DFT results

Q: What does MS-PBEl give for Ca6TiO8 [Fm-3m] (remark: doubtful: it includes the strain energy of another functional's geometry)?
A: The heat of formation is -2.98 eV atom⁻¹.